DFT results

Al2 Ga1 P3 (P3m1, no. 156), +1.6% uniaxial strain along [0001], other dimensions held by GFN1-xTB (tight binding) (remark: without LO-TO splitting) → ω_max(Γ) 374 cm^-1
Pb1 Se3 Zr1 (Pm3̄m, no. 221) by HSE06+BSE → median optical excitation energy 2.248 eV
Al4 Co1 Ni1 Ru2 (Immm, no. 71) by DFT-HSE06 → electronic DOS in a window of about ±0.4 eV centered on the Fermi energy 0.177 states/eV per atom
Sn2Ge3 (R3m) by DFT-r2SCAN → electronic DOS in a window of about ±0.2 eV centered on the Fermi energy 0.034 states/eV per atom
Al1 B1 In2 N4 (Pm, no. 6) by DFT-HSE06 → calculated Eg 1.98 eV
Bi4 Ge1 S1 Te6 (P3̄m1, no. 164) by r²SCAN+rVV10 → formation energy -0.26 eV per atom
Cu2 Lu2 Pb1 Sr1 Te6 (Amm2, no. 38) by AM05 → calculated lowest direct band-gap energy E_dir 0.816 eV
Co5 Mo2 Ni1 (Amm2, no. 38) by HSE03 → net magnetic moment μ 0.69 μB/atom
strontium metavanadate (P3̄1m, no. 162) by MACE-MPA-0 (machine-learned potential) → wavenumber of the lowest-lying optical phonon at the Brillouin zone centre (negative if imaginary) -184.0 cm^-1
zinc monosulfide (P6₃mc, no. 186), +3% biaxial strain in the (0001) plane, other dimensions held by DFT-PBEsol → calculated Eg 1.76 eV [experiment: unstrained ZnS (phase not stated): band gap 3.66 eV (300 K, direct)]
C52H46O4 (P-1), at 4 GPa by PET-MAD-S 1.6+D3(BJ) (machine-learned potential) (remark: without LO-TO splitting) → ω_max(Γ) 3275 cm^-1
Ga2AlAs3 (Cm) by DFT (LDA) → average electron effective mass 0.04 m_e